Calculated properties

| crystal | system | theory | remark | isotropic ¹¹B hyperfine coupling constant [MHz] | ¹¹B anisotropic hyperfine constant b (A∥ = a + 2b) [MHz] |
|---|---|---|---|---|---|
| c-BN | hydrogen at an interstitial site paired with substitutional carbon on the boron site, charge -1, spin 1/2, about Cs symmetry, nucleus: B with 4 N at 1.54 to 1.57 Å, 2.43 Å from the atom with the most spin, mean of 2 alike | r²SCAN on HSE06 geometries | this charge is never the stable one; in a test radical the isotropic part was over 25% off the all-electron value | 18.5 | 2.04 |